MgRh2Ta in Fm-3m was studied in DFT (r2SCAN) (remark: without LO-TO splitting), where its top zone-centre optical mode equals 313 cm-1. Measurements on HfO2 (monoclinic, P21/c) find a thermal conductivity of 1.14 W/(m K) and a thermal conductivity of 1.67 W/(m K) (311 K). Measurements on HfO2 (phase not stated) find a thermal conductivity of 1.7 W/(m K). rutile HfO2 in P42/mnm was studied in PET-OMat-S (machine-learned potential), where its κl,avg (300 K) equals 21.65 W/mK, its κph(300 K) perpendicular to the c axis equals 18.53 W/mK, its lattice thermal conductivity parallel to c (300 K) equals 27.89 W/mK and its mean κ_lat of the monoisotopic crystal at T = 300 K equals 21.77 W/mK. Within DFT-PBEsol, ordered Ge0.375Si0.625 in P-4m2 ((110) plane strained biaxially by +1.2%) is found to have a volume per atom of 21.2 Å3/atom. Within PBEsol+DMFT, MnRu2Sn in R-3m is found to have a long-time d-shell moment in the paramagnet (maximum over sites) of 3.398 μ_B and a maximum instantaneous local moment of a d shell of 3.602 μ_B. AlNaS4Sn in I-4 was studied in HISS, where its volume per atom equals 25.8 Å3/atom. Within DFT (r2SCAN), GaO4ScZn in R3m ((0001) plane strained biaxially by -0.75%) is found to have an εzz (z normal to the (0001) plane) of 0.684 %. Within DFT-PBEsol, Co2FePd in P4mm is found to have a N(E) within ~0.2 eV of EF of 0.812 states/eV per atom, an average Fermi velocity of 3.581 10⁵ m/s, a spin polarisation near the Fermi level of -58.09 %, a polycrystalline shear modulus in the Voigt-Reuss-Hill approximation of 93.71 GPa, a modulus of elasticity (Hill average) of 245.8 GPa and a second-order elastic constant C11 of 382.7 GPa. CaMgRb2Sb2 in P-4m2 was studied in DFT-PBEsol, where its enthalpy of formation equals -0.69 eV/atom. Na2ThCl6 in P-31m was studied in PET-OMat-S+D3(BJ) (machine-learned potential), where its second-order elastic constant C44 equals 4.50 GPa, its maximum zone-centre vibrational frequency of the computational cell equals 287.5 cm-1 and its Hill-averaged Poisson ratio equals 0.272. NbMo2Se2Te4 in P3m1 (at 3 GPa) was studied in r2SCAN+rVV10, where its volumetric change equals -6.540 %. CsKCd2AsP in C2/m was studied in PET-MAD-S 1.6 (machine-learned potential), where its K0 equals 31 GPa. CsScTe2 in C2/c was studied in PET-OMAD-S (machine-learned potential), where its K0 equals 10 GPa.